DFT results

crystal; space group; case; theory; remark; result
wurtzite GaN; P63mc; Si on Ga's site next to a vacancy of N, net spin 0 μB at charge +2 and 1 μB at charge +1; r²SCAN + one-dimensional multiphonon theory with HSE06 coupling; "the pair isn't bound at some charges; other routes probably dominate; such values missed their lab check badly, and real capture can be far faster"; direct multiphonon capture cross-section at 300 K (hole capture at charge +1) 3.1e-22 cm²
m-hafnia; -; F interstitial, spin magnetic moments of 1 and 0 μB in charge states 0 and -1, respectively, metastable in charge state -1; r²SCAN + one-dimensional multiphonon theory with HSE06 coupling; "the host also self-traps holes; from an extrapolated curve; such values missed their lab check badly, and real capture can be far faster"; direct multiphonon capture cross-section at 300 K (hole capture at charge -1) 7.9e-15 cm²